Al2S4Sr (I422, No. 97) | LDA | theoretical min. direct gap 3.746 eV